Formula	Symmetry	System	Method	Remark	Result
NaLiTa2S4	P-3m1	-	r²SCAN	-	conduction-band effective mass 0.53 m_0
Hg4Se3Te	Cm, monoclinic	-	PET-MAD-S 1.6 (machine-learned potential)	-	cell volume per atom 31.2 Å3/atom
Be2Hg2Se3Te	R3m, rhombohedral	-	PBEsol+D3(BJ)+U	without LO-TO splitting	top zone-centre optical mode 560 1/cm
BaPdSi3	I4mm, tetragonal	-	r²SCAN	-	density of states within about 0.2 eV of the Fermi energy 0.366 states/eV per atom; directionally averaged bare plasma frequency 4.970 eV; Drude ħω_p (ab-plane component) 5.503 eV; c-axis Drude plasma frequency 3.678 eV; (ρλ)_avg over directions 15.61 10⁻¹⁶ Ω m²; in-plane ρ_0 × λ (⊥ c) 13.31 10⁻¹⁶ Ω m²
Pb4S3Se	C2/m, monoclinic	-	HSE06	doubtful	hole effective mass (harmonic mean over directions) 0.142 m_0
Cl2F4Rb2Ti	C2/m, monoclinic	-	r²SCAN+D3(BJ)	-	one-third of the trace of the high-frequency dielectric tensor 2.488; direction-averaged n(0) 1.577
Gd3SeTe2	P-3m1, trigonal	-	GGA-PBEsol	not the ground state	mass per unit volume 8.181 g/cm³; mean nearest-neighbour distance 2.977 Å; a-axis lattice constant 4.240 Å; c 10.50 Å; average of the 6 shortest interatomic distances from the Gd site 3.012 Å
GeSi2	I-4m2, tetragonal	+1.2% uniaxial strain along [001]	PBEsol on HSE06 bands + SOC	-	Tr(μ_h)/3 at T = 300 K 2518 cm²/(V s); μ_p (∥ stress, 300 K) 2218 cm²/(V s); average hole mobility perpendicular to the stress at 300 K 2667 cm²/(V s)